| compound | symmetry | system | method | remark | result |
|---|---|---|---|---|---|
| surface reaction CHCHCCHCHCHCC_ads → CHCHCCCHCHCC_ads + H_ads on single-crystal Rh(100) | - | - | harmonic transition-state theory on rev-vdW-DF2 | this method missed its lab check on barriers; a much lower path may exist | log10 kf(200 °C) in s⁻¹ 3.4; log10 kf(300 °C) in s⁻¹ 5.3; log10 kf(400 °C) in s⁻¹ 6.6; base-10 logarithm of the per-site reverse rate constant in s⁻¹ at 300 °C and unit coverages 4.9 |
| hexagonal lanthanum oxide | - | silicon–yttrium defect pair (Si_La–Y_La), charge 0, spin 1/2, about Cs symmetry, nucleus: La with 7 O at 2.35 to 2.76 Å, 3.98 Å from the atom with the most spin, mean of 2 alike | HSE | this charge is never the stable one | spin density integrated over the atom's Voronoi cell 0.006 electrons; d-orbital spin population in the atom's PAW sphere 0.003 electrons; atomic f spin population ρf (PAW sphere) 0.002 electrons |
| breakup of surface-bound (CH3)2NNH2 into adsorbed N(CH3)2 and NH2 fragments on the (0001) face of ruthenium already carrying 9.8 NH per square nanometer | - | slab area 1.02 × 10⁻¹⁴ cm² per cell | r2SCAN+rVV10//rev-vdW-DF2 | the same calculation in rev-vdW-DF2 missed its lab check on clean surfaces' barriers; the layer rearranges into a higher form than its reference, and a lower one may exist | Ea from the adsorbed reactant 0.61 eV |
| reaction Ir(C2H4)(acac)* → Ir(acac)* + C2H4* on Ir(100) | - | acac: acetylacetonate | rev-vdW-DF2 | this method puts whole depositions too far uphill | reaction energy at infinite separation of the adsorbed species 0.00 eV |
| α-quartz silica | P3_221, no. 154 | zirconium–fluorine defect pair (Zr_Si–F_i), charge 0, spin 1/2, about C1 symmetry, nucleus: O with 1 Si at 1.67 Å and 1 Zr at 2.16 Å, with the most spin | HSE | - | ¹⁷O principal hyperfine coupling constant (smallest in magnitude) 77.0 MHz; ¹⁷O HFC principal value Aii (second largest in magnitude) 78.6 MHz; largest-magnitude principal value of the ¹⁷O hyperfine tensor -281 MHz; core spin-polarisation contribution to A_iso(¹⁷O) 102 MHz |
| β-Si3N4(0001) with 6.0 NH2 and 6.0 NH per nm² | - | band of the scissor of NH2 bonded to Hf (mixed with the scissor of NH2 bonded to Hf and Si; scissor of NH2 bonded to Si; 2 modes per cell) at the reacting site before the step N-HfCl(NH2)2* + NH3 → N-Hf(NH2)3* + HCl (earlier: HfCl4 binds at N-H and loses Cl as HCl, then NH3 replaces the grafted group's Cl with NH2, releasing HCl (twice)), 1.5 nm² cell | rev-vdW-DF2 | not checked against measurements | IR band intensity per simulation cell (electric field along the surface normal) 34 km/mol |
| 4H-silicon carbide | - | beryllium–phosphorus defect pair (Be_Si–P_C), 4H polytype, charge -1, on the Si site with 4 C at 1.89 to 1.90 Å and the C site with 4 Si at 1.89 Å, atom: P with 1 Be at 2.05 Å and 3 Si at 2.14 Å, part of the defect | r²SCAN | - | QTAIM atomic charge of P in the ground state -1.99 e |
| an antiparallel bilayer of CdI2-type ZnCl2 on PtS2 sliding from AbC AcB to AbC BaC stacking | - | sites lettered from the bottom, anions in capitals, strained to a common lattice | r2SCAN+rVV10 | not checked against measurements; rough, as the fitted sliding curve is poor | sliding energy barrier from AbC BaC stacking 12.77 meV per unit cell; area-normalized sliding barrier from AbC BaC stacking 1.185 meV/Å^2; sliding energy barrier from AbC AcB stacking 11.92 meV per unit cell |
| amorphous In-Ga-O with In:Ga = 1:5 | - | In atom (bonded to 6 O at 2.06 to 2.39 Å), defect-free, melt-quenched sample 4 | HSE06 on r2SCAN geometries | such values missed their lab check, which had only other elements; a learned potential made the glass; the sign means little, as η is near 1 | quadrupole coupling constant C_Q of ¹¹⁵In -211 MHz |
| ferroelectric o-phase (Pca21) Hf0.5Zr0.5O2 (001) layer between two grounded O-terminated RuO2 (100) contacts | - | 8 cation planes thick, ordered alloy, rutile RuO2 strained to fit the film, abrupt single-domain model, polarization counted from cubic fluorite, with 1/2 O added for each outermost cation at its top interface, polarized toward the top interface | TASK on r2SCAN+rVV10 geometries | not checked against measurements | electric field in the film perpendicular to the interfaces (positive in the polarisation direction) 2.8 MV/cm |
| SrO-ended tetragonal SrTiO3(001) after HBr adsorption at 9.9 per nm² on the bare surface | - | removal of one surface atom as SrBr2(g), periodic surface cell, 1.21 nm² in area | HSE06//r2SCAN+rVV10 | not checked against measurements; a lower structure may exist; a rebuilt layer, which a real surface needn't reach; an upper bound | ΔE_rem (minimum over sites found, any ligands supplied by the surface) 2.75 eV |
| aqueous conversion of [Sn(HSO4)(H2O)4]⁺ (roughly square pyramidal, singlet, ligand bound by 1 sulfuryl O, protonated at sulfuryl O) to [Sn(HSO4)(H2O)3]⁺ (seesaw, singlet, ligand bound by 1 sulfuryl O, protonated at sulfuryl O) | - | balanced by liquid water; ligand, in any protonation state: sulfate | r2SCAN-D4/SMD//B3LYP-D4 with no outer waters | not checked against measurements | standard Gibbs free energy change at 25 °C -6.3 kJ mol⁻¹ |
| Re | P63/mmc | dissolved Sb | r²SCAN | this method missed its lab check on differences between solutes | equilibrium activation energy for diffusion by the vacancy mechanism, relative to its most stable site 4.69 eV |
| wurtzite GaN | P63mc | Al on Ga's site next to Li on Ga's site, charge -2 | r²SCAN | such values missed their lab check | initial-state ΔBE(N 1s) vs. defect-free crystal (single atom at r = 1.1 Å from defect center) -2.14 eV; initial-state EB(defective) − EB(pristine) for N 1s, averaged over 2 atoms 2.5 Å from the defect center -0.91 eV; initial-state EB(defective) − EB(pristine) for N 1s, averaged over 2 atoms 2.6 Å from the defect center -1.83 eV; initial-state ΔBE(N 1s) vs. defect-free crystal (single atom at r = 3.3 Å from defect center) -0.85 eV; initial-state ΔBE(N 1s) vs. defect-free crystal (single atom at r = 3.4 Å from defect center) -1.81 eV |
| the gas-phase ligand exchange MoO2Cl2 + In(CH3)3 → MoO2(CH3)Cl + In(CH3)2Cl | - | - | ωB97X-D3(BJ) | - | first reactant's reacting Mo–Cl bond length 2.24 Å; Mayer's bond order for the reacting molybdenum-chlorine bond in the first-listed reactant 1.00; Hirshfeld partial charge on the Mo atom of the first reactant 0.89 e; reacting In-C bond distance in reactant 2 2.15 Å; Mayer bond order of the reacting In-C bond in the second reactant 1.03; net atomic charge of In in the second reactant from Hirshfeld analysis 0.60 e |
| As_Ga substitutional defect near the HfO2/GaAs(110) interface | - | 4.9 Å from interface 2 on the GaAs side, lower GaAs (110) abutting HfO2, 4×As coordination | TASK | one site in one model; a metastable level in HSE06; the same calculation in HSE06 missed its lab check | 0/-1 CTL relative to the GaAs VBM 1.44 eV; -1/-2 CTL relative to the GaAs VBM 0.91 eV |
| Y2O3 with an amorphous structure | - | one Ar atom, at one cell's bottleneck, in a ring of 5 Y and 5 O atoms, centred 1.91 Å from the nearest atom of the undisturbed glass, closest contact Ar to O 2.38 Å | r2SCAN on r2SCAN+rVV10 geometries | not checked against measurements; a learned potential made the glass; bonds of the glass change | gas permeation barrier, taken as the maximum insertion energy along the easiest path through the glass with respect to the free gas 3.29 eV; diffusion energy barrier ΔE_diff (top of the easiest pathway through the glass, with the lowest-energy site as zero) 2.62 eV |
| cubic aluminum | Fm-3m, no. 225 | bound vacancy–sulfur pair, exposed to H2S and H2 at 1 bar each, equilibrium vacancy population, compound formation suppressed | RPBE on rescaled r2SCAN geometries | not checked against measurements | log₁₀ solubility of S (S/host atomic ratio) at 100 °C -14.3; log₁₀ solubility of S (S/host atomic ratio) at 400 °C -8.3; log₁₀ solubility of S (S/host atomic ratio) at 800 °C -5.3 |
| rutile titanium dioxide | P4_2/mnm, no. 136 | platinum atom occupying a titanium lattice site (Pt_Ti), charge state +1, total spin 1/2, approximate point group C1 | r2SCAN on HSE06 geometries | - | total oxygen spin population 0.74 electrons; total platinum spin population 0.31 electrons; total titanium spin population -0.05 electrons |
| wurtzite AlN | P63mc | W on Al's site, charge -1, spin 2, about Cs symmetry, nucleus: Al with 4 N at 1.83 to 1.90 Å, 3.32 Å from the atom with the most spin, mean of 2 alike | PBEsol on HSE06 geometries | sensitive to the k-mesh; the isotropic part lacks core polarization | a_iso(²⁷Al) 11.9 MHz; ²⁷Al anisotropic hyperfine constant b (A∥ = a + 2b) 0.51 MHz |
| a-InGaZnO4 (cooling rate 270 K/ps) | - | Zn atom (bonded to 5 O; to 3 O without the defect; 2.26 Å from the defect) at an O vacancy with one H 4.6 Å away (charge +1; as H on metal; the missing O was bonded to 1 In and 3 Zn; the metals nearest to the vacant site are Zn at 1.9 Å, Zn at 2.3 Å, In at 2.6 Å, Zn at 2.9 Å and Ga at 3.2 Å) | LAK on r2SCAN geometries | such values missed their lab check; a learned potential made the glass; includes a lasting rearrangement of the glass | ⁶⁷Zn NQCC (C_Q) 28.8 MHz |
| Ta at the Σ17 (410)[001] symmetric tilt grain boundary in fcc Cu | - | substituting for Cu, 1.26 solute atoms per nm² | r2SCAN + Landauer transport | this method missed its lab check on pure metals' clean boundaries; may not be converged | ΔγGB (specific resistance change from the clean GB) 0.224 fΩ m²; specific resistance 0.353 fΩ m²; mean electron reflectivity 28.6 %; Landauer–Büttiker conductance per unit area 0.8108 ×10¹⁵ S/m² |
| B substituting for Ru in amorphous Ru80P20 | - | mean of the per-site values | RPBE on r2SCAN geometries | not checked against measurements; a learned potential made the glass; sites were chosen for an easy hop of the host's atom | migration energy for exchange with a neighbouring Ru vacancy 0.82 eV |
| Ti(C6H6)2 adsorbed on Si-terminated C54-TiSi2(111) precovered with 1.7 C6H6 per nm² | - | 1.82 nm² cell | rev-vdW-DF2 | this method missed its lab check on clean surfaces | Ead (negative = bound) -1.25 eV |